DFT results

Formula  Case  Theory  Remark  log10(net TOF / s⁻¹) at 250 °C, without competing reactions  log10(net TOF / s⁻¹) at 400 °C, without competing reactions  log10(net TOF / s⁻¹) at 550 °C, without competing reactions
amorphous SiO2 with 4.1 OH/nm²  reaction O-H* + MoO2Cl2 → O-MoO2Cl* + HCl at a full inhibitor layer of acetic acid (bound by AcOH + OH* → C2H3O2* + H2O; 3.4 per nm²), less one molecule per cell,, 1.45 nm² cell, gas at 10 Pa  transition-state theory on r2SCAN+rVV10  not checked against measurements; an unconfirmed saddle; one patch of a glass that a learned potential made; the separated products may be too high; the slab has a lower form; with estimated vibrations  0.7  0.4  0.3